Sr$_{3}$Ta$_{2}$O$_{8}$ [R-3m] by r2SCAN -> hole mass (in the ab plane) 2.7 m_e, hole mass (along c) 4.5 m_e
SrPdF$_{6}$ [R-3] by r2SCAN -> hole mass (in the ab plane) 5.2 m_e, hole mass (along c) 12 m_e
Sr3BiAs [P21/c] by r2SCAN+rVV10 -> hole mass (along b) 0.69 m_e, hole mass (at 3° from the normal to the ab plane) 2.4 m_e, hole mass (at 3° from a) 4.8 m_e
C8H4CuN2O4 [Pnma] by r2SCAN+rVV10 -> hole mass (along a) 2.2 m_e